formula  space group  method  result  measured
MgNiO2  Fd-3m  r2SCAN+U  calculated E_g (direct) 4.07 eV  -
BiNaO4Sr  P4_122  HSE06  calculated E_g (direct) 3.00 eV; calculated band gap in the presence of spin-orbit coupling 2.93 eV; volumetric mass density 5.40 g cm⁻³; formation energy with respect to competing phases 54 meV per atom  -
IrO12Rh3W2  Cmm2  r2SCANh  calculated E_g (direct) 0.79 eV; volumetric mass density 9.11 g cm⁻³; formation energy with respect to competing phases 22 meV per atom  -
LiRuO3  R-3  HSE06  calculated E_g (direct) 2.60 eV  -
Ga2IrO6  P312  HSE06  calculated E_g (direct) 1.09 eV  -
Cr7Lu2N9  P-3m1  HSE06  calculated E_g (direct) 2.37 eV; volumetric mass density 7.93 g cm⁻³; formation energy with respect to competing phases 73 meV per atom  -
Ni2SnO4  Fd-3m  HSE06  calculated E_g (direct) 2.21 eV  -
Sb2Se11W4  R3  optB86b-vdW  calculated E_g (direct) 1.40 eV  -
Ba2F7La  Immm  PBE0  calculated E_g (direct) 9.16 eV; volumetric mass density 5.43 g cm⁻³; formation energy with respect to competing phases 32 meV per atom  -
MgTiS2Cl2  P-3m1  HSE06  calculated E_g (direct) 1.32 eV  -
Cs6Li4MgAs28  Fd-3m  HSE06  calculated E_g (direct) 1.60 eV; volumetric mass density 2.74 g cm⁻³  -
AgAlO6Ti2  C2/m  r²SCAN  calculated E_g (direct) 1.62 eV  -
GeLiO2  Pccn  r²SCAN  calculated E_g (direct) 3.83 eV  -
chalcopyrite magnesium germanium phosphide  -  HSE06  calculated E_g (direct) 2.11 eV; volumetric mass density 2.99 g cm⁻³; formation energy with respect to competing phases 3 meV per atom  MgGeP2 (sphalerite, F-43m): band gap 2.0 eV, density 2.92 g/cm³ (298 K, X-ray)
H6K2MnNa  P-3m1  r²SCAN  calculated E_g (direct) 0.78 eV  -
BC2KO6  I-42d  HSE06  calculated E_g (direct) 7.19 eV; volumetric mass density 2.07 g cm⁻³; formation energy with respect to competing phases 6 meV per atom  -